Computed values

* IrNi2Cu in Pmmm: optB86b-vdW (remark: doubtful: it includes the strain energy of another functional's geometry) formation energy per atom 0.05 eV/atom
* intermetallic MgRh, (110) surface slab, about 11 Å thick, with gold in place of the outermost rhodium: DFT-PBEsol E_vac − EF 4.18 eV
* orthorhombic MnP (001), 8.8 Å thick: DFT-PBEsol total magnetic moment per atom 0.89 μB/atom
* Sn2GeSe6 in P-31m, #162, ultrathin sheet, 1 ML: PBE+D3(BJ) direction-averaged hole mass mh (harmonic mean) 0.330 m₀
* Zn4SnSiO8 in I-4: HSE06@PBE calculated largest eigenvalue gap in the neighborhood of the Fermi level 3.636 eV, calculated gap between the highest occupied and lowest unoccupied levels 3.636 eV
* tantalum niobium carbide Ta4NbC5 in I4/mmm, #139: DFT-PBE formation energy per atom -0.64 eV/atom
* intermetallic PaIr3 in P4/mmm, #123, neutral Ir_Pa, in-plane strain: +2.4% biaxial, plane: (001), cell size: 32 atoms, μ_Ir at the Ir-rich limit: DFT-PBEsol formation energy E_f 2.82 eV
* In3Ga3Se2Te4 in Cm, #8, ultrathin sheet, 1 ML: HSE06@PBE (remark: doubtful) electron affinity 3.70 eV
* CoCu in C2/m: PET-OMat-S (machine-learned potential) lowest optical-branch frequency at the BZ center (negative for an imaginary mode) 111.8 cm⁻¹
* scandium yttrium nitride Sc2YN3 in P-3m1, #164, neutral Sc_Y, 24 atoms per supercell: DFT-PBEsol average outward displacement of the defect's nearest neighbors -0.058 Å, largest displacement of a host atom 0.058 Å
* gallium aluminum nitride GaAlN2 in P3m1, #156: GLLB-SC calculated largest eigenvalue gap in the neighborhood of the Fermi level 4.311 eV, calculated gap between the highest occupied and lowest unoccupied levels 4.311 eV
* δ′-Ti2N (001), 4.4 Å thick: DFT-PBE average nearest-neighbor distance 2.097 Å, z_max − z_min of the slab's atomic positions 2.547 Å, smallest interatomic separation 2.093 Å
* tin oxide SnO2 in P3_221, #154, (0001) surface, 10.4 Å thick: PBE+D3 electron affinity 5.55 eV; vs lab value: SnO2 (P42/mnm): electron affinity 4.8 eV
* NbWMo in P3m1: DFT-r2SCAN length of lattice vector a 4.526 Å, lattice constant c 2.776 Å
* intermetallic Lu3Pt3In2Sn in Amm2, #38: DFT-r2SCAN electronic DOS in a window of about ±0.4 eV centered on the Fermi energy 0.420 states/eV per atom
* titanium chromium boride TiCrB4 in P6/mmm, #191, Hf_Ti, 1 out of 4: DFT-r2SCAN electronic DOS in a window of about ±0.4 eV centered on the Fermi energy 0.310 states/eV per atom, spin polarization around the Fermi energy 60.13 %, net spin magnetic moment per cell 8.191 μB, largest atomic spin magnetic moment 2.296 μB
* chalcopyrite CuGaSe2 (110), 4.0 Å thick: r2SCAN+D3(BJ) (remark: doubtful: it includes the strain energy of another functional's geometry) surface energy γ 0.50 J/m^2
* magnesium iron fluoride MgFeF4 in Cmmm, #65: DFT-PBEsol GH 34.10 GPa, Young's modulus (Voigt–Reuss–Hill average) 92.14 GPa, largest atomic spin magnetic moment 3.406 μB
* Ge4NF4Cl in Cm, sheet, 2 layers: rVV10 average nearest-neighbor distance 1.995 Å, thickness between the outermost atoms 8.800 Å, average layer spacing d_avg 5.274 Å
* TlSbTe2 in R-3m, (11-20) surface, 11.2 Å film: DFT-r2SCAN electron affinity 4.27 eV
* sodium lithium hydride Na3LiH4 in Pm-3m, #221: DFT-PBE formation energy per atom -0.21 eV/atom
* Ru7Au in C2/c, middle pair: DFT-PBEsol minimum Au–Au separation 3.777 Å
* hafnium titanium carbide Hf2TiC3 in P-3m1, #164: PET-OMat-S (machine-learned potential) mean atomic volume 11.8 Å^3/atom
* SrNi2Ge2 in I4/mmm: PET-OMat-S (machine-learned potential) formation energy per atom -0.51 eV/atom